Simulation summary

clean monoclinic HfO2(-111) surface, Zr atom (in C6H18N3Zr; bonded to 3 N, and to 3 O of the surface) of the adsorbed product of the step Zr(NMe2)4 → Zr(NMe2)3* + NMe2*, coverage 0.76 per nm² | HSE06 ΔSCF on r2SCAN+rVV10 geometries (remark: its lab check passed, but had no case like this; its calibration, in a metal, may not carry over; the product may have lower forms; less sure for a transition metal in a compound) | E_B(Zr 3d5/2) (adsorbate-free surface E_vac = 0, calibrated to one experimental line) 186.33 eV
alpha-cristobalite SiO2 (101) surface carrying 4.9 × 10¹⁴ single silanols/cm², band of the antisymmetric Si-O stretch of O bonded to two Si (one mode per cell) at the reacting site after the step O-H* + SiMe3(OEt) → O-SiMe2(OEt)* + CH4, 1.6 nm² cell | r2SCAN+rVV10 (remark: the product may have lower forms) | average length of the stretching bonds 1.608 Å | axial component of the bond's Cartesian interatomic force constant 27.6 eV/Å²
theta-aluminum(III) oxide, complex of Mg incorporated on the Al sublattice and a H interstitial, charge -1, spin 1/2, on the Al site with 6 O at a mean 1.93 Å, about C1 symmetry, nucleus: O with 1 H at 1.43 Å, 2 Al at 1.75 to 1.87 Å and 1 Mg at 2.06 Å, 1.43 Å from the atom with the most spin | HSE (remark: this charge is never the stable one) | ¹⁷O isotropic hyperfine coupling constant -174 MHz | ¹⁷O dipolar hyperfine coupling T (A∥ = a_iso + 2T) -35.0 MHz | ¹⁷O quadrupole coupling constant 2.58 MHz | η 0.36 | site spin magnetisation (Voronoi-cell integration) 0.217 electrons | integrated s spin density inside the atomic PAW sphere 0.020 electrons
a-InGaO (In:Ga = 1:2), O atom (bonded to 1 In and 2 Ga at 1.85 to 2.10 Å), defect-free, quenched sample 6 | LAK on r2SCAN geometries (remark: such values missed their lab check; a learned potential made the glass) | electric quadrupole coupling constant C_Q of the O-17 nucleus 3.81 MHz
AlN(10-10), with one NH2 on each top Al and one H on each top N, band of the rock of NH2 bonded to Al (mixed with the Al-N stretch of NH2 bonded to Al; the lower in wavenumber of 2 such; 2 modes per cell) at the reacting site before the step N-H* + N-Hf(NH2)3* → (N)2Hf(NH2)2* + NH3 (earlier: HfCl4 binds at N-H and loses Cl as HCl, then NH3 replaces the grafted group's Cl with NH2, releasing HCl (three times)), 0.9 nm² cell | GGA-PBEsol (remark: not checked against measurements; another conformer than in r2SCAN+rVV10; rough, from few k-points) | IR intensity per cell summed over both in-plane directions 540 km/mol